Relaxed structures from a DFT study of W on Hf's site near the interface of monoclinic HfO2(001) on amorphous SiO2

They can include metastable forms and reference structures, such as a clean host or a free molecule. Learned potentials proposed many of the starting structures, and made any amorphous part.

A periodic cell (Hf99O356Si78W, net moment 2 μB), relaxed in HSE06:
534
Lattice="11.5873 11.5557 0 -11.3424 11.5557 0 0 0 26.6217" pbc="T T T"
O -0.953 1.823 0.115
O 0.518 4.08 0.066
O 2.893 8.617 0.122
O -3.51 8.83 0.106
O 7.899 8.784 0.092
O -8.005 11.317 0.103
O 3.45 11.319 0.094
O -0.841 13.385 0.113
O 0.657 15.636 0.056
O 2.985 20.197 0.092
O 1.183 6.75 0.203
O 1.294 18.29 0.214
O -5.146 15.734 0.314
O 6.28 15.712 0.312
O -1.822 5.302 0.522
O 0.601 9.325 0.511
O -8.558 13.846 0.515
O 2.91 13.854 0.517
O -1.696 16.858 0.512
O 0.699 20.864 0.532
O -3.877 11.8 0.631
O 7.58 11.808 0.63
Hf -5.771 11.409 0.696
Hf 5.691 11.398 0.695
O -6.008 7.027 0.751
Hf 3.671 18.343 0.944
O 5.169 7.084 0.99
Hf -1.459 9.018 0.977
Hf -1.377 20.565 0.984
W 3.274 6.779 1.076
Hf 0.797 2.232 1.232
Hf 0.912 13.791 1.227
Hf -3.708 4.489 1.251
Hf -3.548 16.03 1.262
Hf -2.211 12.338 1.413
Hf 9.248 12.345 1.411
Hf -6.59 14.777 1.394
Hf 4.849 14.751 1.394
Hf 0.115 5.575 1.579
Hf 6.735 7.943 1.647
Hf -9.062 10.095 1.555
Hf 2.419 10.107 1.571
Hf 0.25 17.143 1.589
Hf -4.638 7.991 1.676
O 3.619 4.867 1.784
O -10.145 11.87 1.783
O 1.327 11.877 1.788
O -3.02 14.223 1.827
O 8.441 14.245 1.812
O 3.742 16.466 1.764
O -5.6 9.729 1.897
O 5.87 9.738 1.903
O -0.822 7.354 2.004
O -0.724 18.909 2.004
O -1.329 10.686 2.401
O 10.127 10.69 2.402
O -5.862 13.001 2.372
O 5.601 13.015 2.37
O -3.619 17.725 2.437
O 0.916 3.794 2.547
O -3.709 6.169 2.463
O 1.029 15.336 2.546
O -8.18 8.353 2.568
O 3.279 8.384 2.613
O -0.631 1.751 2.744
O 1.772 6.314 2.714
O -2.84 8.666 2.72
O 8.588 8.671 2.708
O -0.516 13.303 2.743
O -7.603 10.956 2.785
O 3.871 10.974 2.784
O -5.024 15.565 2.832
O 6.433 15.579 2.828
O 1.79 17.825 2.829
O -1.115 5.125 3.23
O -7.783 14.401 3.24
O 3.666 14.412 3.226
O -1.039 16.669 3.216
O 1.247 9.749 3.277
O -3.19 12.106 3.292
O 8.277 12.123 3.289
O 1.376 21.295 3.279
O -5.574 7.576 3.487
O 5.948 7.611 3.55
Hf 2.659 4.611 3.672
Hf -1.963 6.974 3.712
Hf -6.626 9.344 3.748
Hf -11.125 11.555 3.658
Hf 0.341 11.565 3.661
Hf -4.195 13.837 3.695
Hf 7.275 13.85 3.692
Hf 2.745 16.178 3.698
Hf -1.865 18.538 3.7
Hf 4.857 9.353 3.757
Hf -7.364 12.599 4.034
Hf 4.1 12.616 4.036
Hf 1.787 7.951 4.145
Hf -2.795 10.298 4.105
Hf 8.664 10.297 4.093
Hf 1.888 19.486 4.133
Hf -0.592 3.352 4.165
Hf -5.144 5.69 4.179
Hf -0.486 14.915 4.158
Hf -5.026 17.249 4.175
O -9.402 12.345 4.411
O 2.065 12.348 4.416
O -2.601 3.05 4.506
O 4.333 5.389 4.492
O -4.805 10.021 4.465
O 6.66 10.065 4.464
O -2.484 14.589 4.513
O 4.448 16.943 4.484
O -0.222 7.559 4.558
O -0.126 19.117 4.56
O -0.916 10.558 5.05
O 10.547 10.555 5.046
O -5.475 12.864 5.043
O 5.99 12.884 5.041
O 1.318 3.636 5.102
O -3.241 5.937 5.116
O 1.429 15.198 5.102
O -3.127 17.488 5.109
O -7.821 8.25 5.159
O 3.657 8.254 5.178
O -0.307 1.47 5.338
O -7.082 10.717 5.349
O -0.184 13.026 5.34
O 2.065 6.084 5.379
O -2.498 8.383 5.371
O 4.384 10.729 5.353
O -4.734 15.329 5.389
O 6.736 15.34 5.389
O 2.193 17.634 5.415
O -2.394 19.945 5.367
O 1.373 8.983 5.918
O -3.181 11.296 5.929
O 8.288 11.301 5.929
O -7.739 13.591 5.908
O 3.722 13.611 5.903
O 1.485 20.521 5.922
O -0.959 4.388 5.956
O -5.503 6.597 6.05
O -0.844 15.944 5.954
O 5.959 6.576 6.067
Hf 1.602 1.741 6.284
Hf -2.975 4.059 6.347
Hf -0.603 8.624 6.341
Hf -5.18 10.961 6.298
Hf 6.292 10.97 6.301
Hf 1.721 13.298 6.286
Hf -2.86 15.612 6.346
Hf -0.492 20.178 6.338
Hf 3.932 6.36 6.375
Hf 4.055 17.916 6.376
Hf -8.358 9.654 6.745
Hf -1.435 11.977 6.714
Hf 10.031 11.976 6.712
Hf -6.021 14.307 6.721
Hf 5.445 14.314 6.721
Hf 0.783 5.067 6.78
Hf -3.76 7.35 6.792
Hf 3.12 9.663 6.754
Hf 0.896 16.623 6.788
Hf -3.644 18.906 6.789
O -9.327 11.443 7.039
O 2.144 11.451 7.046
O 4.362 4.53 7.139
O -4.743 9.124 7.106
O 6.713 9.124 7.099
O -2.369 13.793 7.136
O 9.097 13.795 7.133
O 4.495 16.094 7.145
O -0.142 6.858 7.229
O -0.028 18.413 7.233
O -0.582 10.278 7.644
O -0.462 21.834 7.644
O 1.656 3.357 7.712
O -5.132 12.604 7.662
O 6.334 12.612 7.662
O 1.775 14.913 7.713
O -2.888 5.657 7.768
O -7.461 7.959 7.766
O 4.005 7.959 7.774
O -2.771 17.213 7.765
O 0.11 1.291 7.949
O -6.676 10.518 7.931
O 4.79 10.522 7.936
O 0.229 12.846 7.95
O 2.451 5.92 8.025
O -2.103 8.193 8.03
O -4.318 15.18 7.995
O 7.149 15.183 7.994
O 2.573 17.473 8.038
O -1.987 19.75 8.029
O 2.012 9.304 8.507
O -2.512 11.637 8.52
O 8.954 11.64 8.519
O -7.056 13.99 8.544
O 4.404 13.99 8.538
O 2.135 20.858 8.508
O -0.303 4.709 8.611
O -0.187 16.263 8.616
O -4.794 7.035 8.678
O 6.675 7.039 8.684
Hf -5.794 8.806 8.94
Hf 5.672 8.807 8.943
Hf -10.374 11.114 8.873
Hf 1.092 11.115 8.875
Hf -3.429 13.426 8.903
Hf 8.038 13.429 8.902
Hf 3.325 4.208 8.969
Hf 3.447 15.765 8.973
Hf -1.227 6.511 9.063
Hf -1.111 18.068 9.065
Hf -6.638 12.151 9.287
Hf 4.827 12.156 9.288
Hf 0.163 2.896 9.372
Hf -4.362 5.207 9.437
Hf -2.085 9.831 9.359
Hf 9.38 9.833 9.357
Hf 0.282 14.451 9.374
Hf -4.239 16.762 9.433
Hf 2.495 7.556 9.453
Hf 2.614 19.11 9.453
O -4.071 9.537 9.729
O 7.394 9.542 9.728
O -8.634 11.816 9.665
O 2.831 11.814 9.668
O -1.823 2.441 9.869
O 0.531 7.105 9.918
O -1.704 13.992 9.872
O 5.22 16.449 9.862
O -6.245 16.454 9.858
O 0.651 18.659 9.92
O -0.207 10.135 10.201
O -0.084 21.691 10.2
O 2.024 3.181 10.306
O -4.753 12.398 10.256
O 6.711 12.402 10.255
O 2.143 14.738 10.305
O -2.498 5.379 10.394
O -7.037 7.738 10.39
O 4.43 7.739 10.392
O -2.378 16.929 10.39
O 0.468 0.994 10.547
O -6.325 10.228 10.512
O 5.142 10.231 10.514
O 0.59 12.549 10.548
O -4.005 14.847 10.531
O 7.464 14.849 10.531
O 2.834 5.604 10.627
O 2.958 17.157 10.633
O -1.768 7.914 10.727
O -1.649 19.468 10.729
O 2.114 8.834 11.104
O -2.494 10.95 11.137
O 8.971 10.953 11.136
O -7.023 13.172 11.071
O 4.442 13.179 11.068
O 2.234 20.387 11.106
O -0.209 3.873 11.25
O -0.091 15.426 11.252
O -4.748 6.119 11.513
Hf -9.02 12.766 11.527
Hf 2.444 12.767 11.527
O -4.624 17.675 11.519
Hf -2.244 3.627 11.586
Hf 4.713 5.925 11.622
Hf -4.402 10.458 11.603
Hf 7.064 10.461 11.603
Hf -2.126 15.182 11.585
Hf 4.834 17.479 11.624
Hf 0.116 8.251 11.707
Hf 0.237 19.804 11.707
Hf -0.709 11.534 11.831
Hf 10.757 11.533 11.829
Hf -5.212 13.755 11.794
Hf 6.254 13.758 11.794
Hf -7.612 9.465 11.897
Hf 3.854 9.468 11.899
Hf 1.556 4.593 12.028
Hf 1.676 16.148 12.027
O -8.447 11.137 12.342
O 3.021 11.141 12.345
Hf -3.053 7.03 12.384
O -3.939 8.759 12.374
O 7.523 8.762 12.376
Hf -2.934 18.59 12.393
O -6.333 15.412 12.484
O 5.133 15.415 12.487
O 1.463 6.871 12.567
O 1.583 18.423 12.567
O -0.448 9.836 12.707
O -0.328 21.391 12.705
O 2.543 2.892 12.848
O -1.709 13.204 12.798
O 9.758 13.207 12.795
O 2.664 14.447 12.845
O -4.14 12.227 12.879
O 7.327 12.23 12.877
O -7.464 7.706 12.997
O 4.005 7.709 12.997
O -3.728 14.626 13.041
O 7.738 14.628 13.04
O -2.114 4.944 13.086
O -6.011 10.51 13.084
O 5.455 10.512 13.086
O -1.998 16.504 13.081
O -0.982 7.071 13.176
O -10.655 12.204 13.154
O 0.81 12.206 13.155
O -0.86 18.626 13.177
O 3.288 5.391 13.263
O 3.408 16.943 13.266
Si -7.343 14.668 13.542
Si 4.119 14.667 13.54
O 0.473 4.779 13.649
Si 2.716 6.881 13.583
O -6.565 13.159 13.605
O 4.902 13.16 13.599
Si -3.096 13.259 13.646
Si 8.371 13.262 13.644
O 0.591 16.331 13.647
Si 2.835 18.433 13.584
Si -0.877 5.582 13.936
Si -0.758 17.135 13.931
Si -6.314 11.609 14.234
Si 5.152 11.613 14.233
O 1.6 9.819 14.266
O 1.717 21.368 14.265
O -3.405 6.923 14.361
O -3.275 18.489 14.372
Si -10.649 11.27 14.463
Si 0.818 11.275 14.466
O 2.302 7.401 15.06
O -0.686 11.008 15.06
O 10.776 11.008 15.057
O -7.549 11.054 15.071
O 3.918 11.064 15.075
O -7.432 15.095 15.051
O 4.021 15.082 15.052
O 2.417 18.951 15.06
O -3.152 13.235 15.268
O 8.318 13.238 15.266
O -5.211 11.801 15.385
O 6.257 11.809 15.381
O -1.052 5.382 15.536
Si 1.615 8.794 15.533
O -0.938 16.926 15.529
Si 1.728 20.343 15.533
O -2.499 9.087 15.565
O 8.955 9.102 15.58
O -9.842 11.946 15.717
O 1.623 11.953 15.719
Si -3.253 7.649 15.772
Si -3.119 19.208 15.788
O 0.071 8.639 15.957
Si -1.113 9.759 16.012
O 0.184 20.192 15.957
Si -0.994 21.32 16.016
Si -4.457 12.936 16.235
Si 7.01 12.943 16.23
Si -8.575 11.112 16.298
Si 2.892 11.123 16.302
O 6.772 7.836 16.45
O -4.709 7.867 16.415
O -5.351 14.285 16.447
O 6.119 14.295 16.437
Si -6.741 15.132 16.496
Si 4.726 15.138 16.488
O -9.012 9.582 16.672
O 2.457 9.592 16.674
O 4.779 5.143 16.82
O 4.892 16.711 16.79
O -2.469 6.857 16.978
O -2.307 18.43 16.985
Si -1.228 5.834 17.075
Si -1.085 17.385 17.067
O -1.233 10.307 17.509
O 10.246 10.319 17.511
O -7.834 14.504 17.493
O 3.646 14.515 17.502
O 0.113 6.576 17.589
O 4.556 7.706 17.644
O -7.947 11.861 17.568
O 3.518 11.872 17.573
O 0.279 18.097 17.564
O -6.897 7.703 17.668
O -4.135 12.324 17.693
O 7.326 12.329 17.69
Si -5.388 8.313 17.791
Si 6.062 8.315 17.799
Si 4.173 6.154 17.935
O -5.156 9.899 17.892
O 6.303 9.901 17.87
Si 4.318 17.7 17.941
O 2.588 6.002 18.084
O 2.741 17.539 18.142
O -1.452 4.66 18.212
O -1.324 16.212 18.2
Si -8.285 13.234 18.363
Si 3.191 13.247 18.371
O 1.485 1.696 18.693
Si -4.433 11.083 18.721
Si 7.026 11.081 18.707
O 1.618 13.274 18.697
Si 1.183 6.369 18.769
Si 1.316 17.912 18.779
Si -1.401 10.581 19.075
Si 10.057 10.58 19.077
O -4.81 7.685 19.183
O 6.594 7.714 19.222
O 4.898 5.698 19.302
O 5.093 17.214 19.27
O -2.997 10.689 19.376
O 8.459 10.681 19.363
O -0.602 11.928 19.442
O 10.847 11.928 19.459
O 1.331 7.711 19.637
O 1.438 19.266 19.631
Si -0.757 4.371 19.681
O 0.651 5.173 19.715
O -7.383 13.281 19.683
O 4.095 13.29 19.69
Si -0.647 15.925 19.676
O 0.756 16.732 19.729
Si 0.503 13.024 19.848
Si 0.376 1.461 19.852
O -0.712 9.386 19.93
O -5.509 11.406 19.878
O 5.95 11.396 19.865
O -0.603 20.938 19.931
O -0.448 2.829 19.996
O -0.334 14.384 19.998
Si -5.324 6.429 20.058
Si 6.079 6.453 20.09
O -4.087 5.445 20.321
O -4.022 17.021 20.323
Si 0.733 8.917 20.499
O -9.653 10.117 20.457
O 1.825 10.123 20.454
Si 0.842 20.467 20.502
Si 4.943 12.35 20.681
Si -6.535 12.351 20.682
O -1.673 4.861 20.923
O -1.593 16.413 20.895
O -10.163 12.549 21.2
O 1.307 12.555 21.196
O -5.995 6.827 21.487
O 5.425 6.831 21.533
O -7.67 11.543 21.548
O 3.804 11.551 21.549
O -5.542 13.302 21.509
O 5.957 13.28 21.51
Si -3.05 16.582 21.533
Si -3.138 5.011 21.551
Si -9.273 11.231 21.584
Si 2.202 11.24 21.579
O -6.182 15.763 22.043
O 5.355 15.757 21.997
O 0.563 8.479 22.054
O -3.637 15.176 22.142
O 0.67 20.028 22.055
O 7.876 15.149 22.152
Si -5.13 14.575 22.384
Si 6.374 14.557 22.378
Si 5.016 5.714 22.633
Si 5.162 17.261 22.571
O -3.169 6.193 22.682
O -3.045 17.77 22.659
O -9.753 10.602 23.02
O 1.721 10.616 23.017
O 3.669 17.382 23.109
O 3.565 5.898 23.261
Si 0.759 9.339 23.407
Si 0.863 20.885 23.411
O -5.458 5.846 23.858
O -5.277 14.013 23.904
O 6.187 14.022 23.903
O -5.3 17.366 23.874
O -0.574 21.368 23.944
Si -4.063 6.614 23.983
O -0.678 9.807 23.953
Si -3.929 18.175 23.969
O 7.093 8.175 24.228
O -4.339 8.175 24.251
O -1.199 12.249 24.337
O 10.252 12.248 24.347
O -0.215 2.97 24.426
O 1.738 4.657 24.416
O -0.114 14.539 24.426
O 1.841 16.204 24.36
O -3.174 10.41 24.497
O 8.274 10.4 24.5
O 1.364 8.429 24.598
O -7.794 12.969 24.604
O 3.659 12.983 24.594
Si 3.344 16.718 24.559
O 1.444 19.968 24.606
Si 3.239 5.161 24.677
O -0.739 5.489 24.76
Si -1.648 10.76 24.803
Si 9.8 10.755 24.806
O -0.607 17.064 24.758
Si -6.516 13.964 24.915
Si 4.937 13.98 24.905
O 4.276 15.44 24.929
O -7.173 15.423 24.961
Si 0.34 4.343 25.075
Si 0.462 15.908 25.069
Si -0.361 1.596 25.216
Si -0.244 13.165 25.215
O -3.302 6.034 25.294
Si -4.181 9.415 25.299
Si 7.26 9.403 25.288
O -3.166 17.612 25.281
O -5.508 10.197 25.728
O 5.94 10.197 25.721
O -10.204 12.614 25.674
O 1.259 12.636 25.68
O 3.563 17.761 25.712
Si -1.766 6.212 25.77
Si -1.636 17.78 25.768
O 3.456 6.113 25.904
O -1.295 7.712 26.01
Si -8.571 12.64 25.99
Si 2.894 12.65 25.986
O -1.183 19.285 26.009
Si 1.39 8.241 26.193
Si 1.48 19.774 26.205
O 9.957 10.746 26.423
O -1.484 10.755 26.419
O -6.106 13.382 26.387
O 5.336 13.383 26.377
